First-principles data

| crystal | symmetry | system | theory | lattice thermal conductivity in its best direction at 300 K by the Boltzmann equation in r2SCAN+U [W/(m K)] | mean lattice thermal conductivity with one isotope of each element at 300 K by the Boltzmann equation in r2SCAN+U [W/(m K)] | share of the heat-carrying phonons' scattering that is by four-phonon collisions at 300 K by the Boltzmann equation in r2SCAN+U [%] | free path beyond which half of the heat is carried at 300 K by the Boltzmann equation in r2SCAN+U [nm] | lattice thermal conductivity along a at 300 K by the Boltzmann equation in r2SCAN+U [W/(m K)] | lattice thermal conductivity along b at 300 K by the Boltzmann equation in r2SCAN+U [W/(m K)] |
|---|---|---|---|---|---|---|---|---|---|
| Zn2W3O8 | P6_3mc, No. 186 | temperature: 300 | r²SCAN+U | 13.97 | 11.79 | 6.5 | 81.0 | 13.97 | 13.97 |